Calculated properties

monoclinic TlHfSe₂Cl (space group P2₁/m), point defect As(Se) (3-fold site), site fraction 1/16; mTASK; theoretical widest gap near the Fermi level 1.731 eV; theoretical gap between filled and empty levels 0.000 eV
rhombohedral CsMnCl₃ (space group R3m), point defect Cu(Mn) (site 2 of 3), site fraction 1/6; HSE; theoretical widest gap near the Fermi level 3.829 eV; theoretical gap between filled and empty levels 0.000 eV; net spin moment of the cell 5.999 μB; largest spin moment on one atom 4.533 μB